Computed values

crystal & symmetry & system & theory & remark & result \\
\hline
D022 Pt₃V & I4/mmm, tetragonal & Cu_Pt (site 2 of 2), 1 in every 24 substituted & DFT (PBEsol) & - & DOS near E_F (about ±0.4 eV) 0.907 states/eV per atom; spin polarization near the Fermi level 18.15 %; net spin magnetisation per cell 3.868 Bohr magnetons; largest local spin magnetic moment μ_spin 0.539 Bohr magnetons \\
L21 InCu₂Ti & - & v_In⁰, 32-atom supercell & r2SCAN meta-GGA & - & DOS near E_F (about ±0.4 eV) 0.466 states/eV per atom \\
Co₄MnGe₆ & I4̄2m, tetragonal & - & DFT (PBEsol) & - & DOS near E_F (about ±0.4 eV) 0.425 states/eV per atom; spin polarization near the Fermi level -17.46 %; Hill shear modulus 75.24 GPa; Hill-averaged Young's modulus 193.3 GPa; elastic constant C11 266.2 GPa; elastic constant C12 79.89 GPa \\
NbScAs & P4/nmm, tetragonal & Ta_Nb, 1 in every 8 substituted & HSE06 hybrid DFT & - & DOS near E_F (about ±0.4 eV) 0.428 states/eV per atom \\
HfTaSe2Te2 & P2/m & Bi substituting for Hf, 1 in 4 & HSE06+D3(BJ) & - & DOS near E_F (about ±0.4 eV) 0.313 states/eV per atom \\
NbNi17 & P-6m2 & far pair & DFT (PBEsol) & - & DOS near E_F (about ±0.4 eV) 1.526 states/eV per atom; spin polarization near the Fermi level -47.38 %; net spin magnetisation per cell 13.51 Bohr magnetons; largest local spin magnetic moment μ_spin 0.603 Bohr magnetons; defect pairing energy (negative when pairing is favourable) -0.346 eV \\
ZnAu₂Mg₄ & R3̄m, rhombohedral & Au_Mg⁰ (11-fold site), 28-atom supercell & HSE06 hybrid DFT & - & DOS near E_F (about ±0.4 eV) 0.274 states/eV per atom \\
Al₂Cu₂PdFeHf₂ & Pmm2, orthorhombic & - & r2SCAN+rVV10 & - & DOS near E_F (about ±0.4 eV) 0.430 states/eV per atom; largest local spin magnetic moment μ_spin 1.961 Bohr magnetons \\
MoTiS₂Se₂ & P3m1, trigonal & - & GFN1-xTB (tight binding) & doubtful: it relaxed to a cell whose proportions differ from the given one's by over 8% & DOS near E_F (about ±0.4 eV) 0.540 states/eV per atom \\
Ti5Si3 & P63/mcm & Re substituting for Si, 1 in 12 & HSE12 & - & DOS near E_F (about ±0.4 eV) 0.403 states/eV per atom \\
D022 Pd₃Nb & - & Na_Pd (site 1 of 2), 1 in every 27 substituted & HSE06 hybrid DFT & - & DOS near E_F (about ±0.4 eV) 0.370 states/eV per atom \\
MnCrAs & P4/nmm, tetragonal & vanadium-on-Mn substitution, 1 in every 8 substituted & optPBE-vdW & - & DOS near E_F (about ±0.4 eV) 0.924 states/eV per atom; spin polarization near the Fermi level -1.69 %; net spin magnetisation per cell 1.613 Bohr magnetons; largest local spin magnetic moment μ_spin 2.684 Bohr magnetons \\
AlAg₅ & P4/mmm, tetragonal & Alᵢ⁰, 24-atom supercell & DFT (PBEsol) & - & DOS near E_F (about ±0.4 eV) 0.241 states/eV per atom \\
LaBaTe₂ & P6₃/mmc, hexagonal & Laᵢ⁰, 32-atom supercell & DFT (PBEsol) & - & DOS near E_F (about ±0.4 eV) 0.581 states/eV per atom \\
AgIn2Ga9 & P4/mmm & - & HSE06 hybrid DFT & - & DOS near E_F (about ±0.4 eV) 0.334 states/eV per atom \\
ZrPtNi4 & F-43m & neutral Ni-on-Pt antisite, 24-atom cell & DFT (PBEsol) & - & DOS near E_F (about ±0.4 eV) 1.223 states/eV per atom \\
Sr6Ag6Zn15Ga & P1 & - & HSE06 hybrid DFT & - & DOS near E_F (about ±0.4 eV) 0.383 states/eV per atom \\
Ru₂Sc₃Mg & P4/mmm, tetragonal & Ni_Ru, 1 in every 8 substituted & TM & - & DOS near E_F (about ±0.4 eV) 0.554 states/eV per atom \\
Nb₃CaO₈ & Cm, monoclinic & Nbᵢ⁰, 36-atom supercell & r2SCAN meta-GGA & - & DOS near E_F (about ±0.4 eV) 0.356 states/eV per atom \\
Cr3Ir & Pm-3n & Nb substituting for Cr, 1 in 24 & r2SCAN meta-GGA & - & DOS near E_F (about ±0.4 eV) 1.301 states/eV per atom \\
L1₁-ordered CuPt & - & Cd_Pt, 25% Cd substitution & PBEsol+SOC & - & DOS near E_F (about ±0.4 eV) 0.501 states/eV per atom \\
YbAl2Si2 & P-3m1 & neutral H interstitial, 30-atom cell & HISS & - & DOS near E_F (about ±0.4 eV) 0.131 states/eV per atom \\
Fe2P-type Pd₂Ge & - & Pb_Pd (11-fold site), 8.33% Pb substitution & TM & - & DOS near E_F (about ±0.4 eV) 0.334 states/eV per atom \\
Ge5Sb3 & Pm-3m & - & r2SCAN meta-GGA & doubtful & DOS near E_F (about ±0.4 eV) 0.466 states/eV per atom; Hill shear modulus 34.07 GPa; Hill-averaged Young's modulus 87.73 GPa; Poisson's ratio (Hill) 0.287; longitudinal acoustic velocity (polycrystalline average) 4.165 km/s; polycrystalline shear wave velocity 2.275 km/s \\
Ag₄Mg₆Ba & P6̄m2, hexagonal & v_Mg⁰ (11-fold site), 33-atom supercell & r2SCAN+SOC & - & DOS near E_F (about ±0.4 eV) 0.499 states/eV per atom \\
NbTi₅CN₅ & P3m1, trigonal & - & r2SCAN meta-GGA & - & DOS near E_F (about ±0.4 eV) 0.370 states/eV per atom \\
HfCr3 & C2/m & Sc substituting for Hf (16-fold site), 1 in 9 & vdW-DF-C09 & - & DOS near E_F (about ±0.4 eV) 0.839 states/eV per atom \\
MoN & P6₃/mmc, hexagonal & - & MS-PBEl & - & DOS near E_F (about ±0.4 eV) 0.384 states/eV per atom \\
OsRuAl4 & Pmc21 & - & PBEsol+SOC & - & DOS near E_F (about ±0.4 eV) 0.384 states/eV per atom \\
CdPtRh2O6 & Cmmm & S substituting for O (2-fold site), 1 in 24 & r2SCAN meta-GGA & - & DOS near E_F (about ±0.4 eV) 0.584 states/eV per atom \\
WTi & R3, rhombohedral & - & optB88-vdW & - & DOS near E_F (about ±0.4 eV) 1.107 states/eV per atom \\
InPt₄Hf & P2₁/m, monoclinic & Arᵢ⁰, 24-atom supercell & SOGGA11 & - & DOS near E_F (about ±0.4 eV) 0.310 states/eV per atom \\